Calculated properties

DFT (r2SCAN) run on CuSi₂₃O₄₈ (No. 5) finished: K0 = 38 GPa
DFT (r2SCAN) run on Fe₇PtN₂ (No. 225) finished: K0 = 210 GPa
DFT (r2SCAN) run on LiGd₄Pd₂Sb (No. 140) finished: K0 = 60 GPa
DFT (PBEsol) run on Hf3Nb2Al3 (P63/mcm) finished: K0 = 134 GPa
r2SCAN+rVV10 run on Ti₄VSiSb₂ (No. 140) finished: K0 = 132 GPa
DFT (r2SCAN) run on Fe5Ni (Cmmm) finished: K0 = 185 GPa
DFT (r2SCAN) run on NaCeS₂ (No. 166) finished: K0 = 42 GPa
DFT (r2SCAN) run on Nb₁₅AgB₁₆ (No. 35) finished: K0 = 262 GPa